Calculated properties

When GdAl3C3 (P63/mmc) is calculated with DFT-PBEsol, the N(E) within ~0.4 eV of E_F is 0.068 states/eV per atom, the spin polarisation near the Fermi level is 55.38 % and the largest atomic spin magnetic moment is 6.901 μ_B.

When Al incorporated on the Si sublattice (Al_Si) in tetragonal Au2YSi2 (I4/mmm, tetragonal) (1 in 10) is calculated with TM, the N(E) within ~0.4 eV of E_F is 0.266 states/eV per atom.

When Sc3CuZn3Si2 (P31m) is calculated with MS-PBEl, the N(E) within ~0.4 eV of E_F is 0.298 states/eV per atom.

When a neutral Ag-on-Mg antisite (Ag_Mg) (site 2 of 2) in hexagonal Cd3Ag3Mg2 (P-6m2, hexagonal) (24-atom cell) is calculated with DFT-PBEsol (remark: doubtful), the N(E) within ~0.4 eV of E_F is 0.274 states/eV per atom.

We ran DFT-HSE06 on Al incorporated on the Ge sublattice (Al_Ge) in orthorhombic Cu2GeSe3 (Imm2, orthorhombic) (1 in 5) and found that its N(E) within ~0.4 eV of E_F is 0.157 states/eV per atom.

We ran r²SCAN+rVV10 on a neutral vacancy on the Fe sublattice (V_Fe) in monoclinic FeTlS2 (C2/m, monoclinic) (32-atom cell) (remark: doubtful: the cells may be in different spin or electronic states, so their differences needn't come from the stated change) and found that its N(E) within ~0.4 eV of E_F is 0.359 states/eV per atom.

When a neutral Se interstitial in La2AsSe (P4/mmm) (32-atom cell) is calculated with r²SCAN+SOC, the N(E) within ~0.4 eV of E_F is 0.343 states/eV per atom.

When I incorporated on the Te sublattice (I_Te) in trigonal PtHfSe2Te2 (P-3m1, trigonal) (1 in 8) is calculated with r²SCAN+rVV10, the N(E) within ~0.4 eV of E_F is 0.294 states/eV per atom.

When As incorporated on the Ge sublattice (As_Ge) in trigonal Sn2GeSi9 (P3m1, trigonal) (1 in 4) is calculated with DFT-r2SCAN, the N(E) within ~0.4 eV of E_F is 0.143 states/eV per atom.

When monoclinic AgLa2Si2 (C2/m, monoclinic) is calculated with WC, the N(E) within ~0.4 eV of E_F is 0.668 states/eV per atom.

When orthorhombic GeSi7C7Sn (Pmm2, orthorhombic) is calculated with BLYP, the N(E) within ~0.4 eV of E_F is 0.084 states/eV per atom.

We ran DFT-PBEsol on tetragonal Ni2Pd2CoFe5 (P4/mmm, tetragonal) and found that its N(E) within ~0.4 eV of E_F is 0.907 states/eV per atom, its spin polarisation near the Fermi level is -49.95 %, its polycrystalline shear modulus in the Voigt-Reuss-Hill approximation is 76.62 GPa, its Young's modulus (Voigt–Reuss–Hill average) is 204.3 GPa, its elastic tensor component C11 is 325.5 GPa and its elastic tensor component C12 is 84.26 GPa.

We ran DFT (LDA) on monoclinic Al2In6N5P3 (Cm, monoclinic) and found that its N(E) within ~0.4 eV of E_F is 0.040 states/eV per atom.

We ran vdW-DF-C09 on Bi incorporated on the Te sublattice (Bi_Te) (site 1 of 4) in trigonal ordered ZrTa0.5Nb0.5Te4 (P-3m1, trigonal) (1 in 24) and found that its N(E) within ~0.4 eV of E_F is 0.527 states/eV per atom.

When a neutral Zn-on-Pd antisite (Zn_Pd) in monoclinic ZnPd2Sr (C2/m, monoclinic) (36-atom cell) is calculated with DFT-HSE06, the N(E) within ~0.4 eV of E_F is 0.287 states/eV per atom.

We ran DFT-PBEsol on orthorhombic Cd3LaMg2 (Amm2, orthorhombic) and found that its N(E) within ~0.4 eV of E_F is 0.554 states/eV per atom.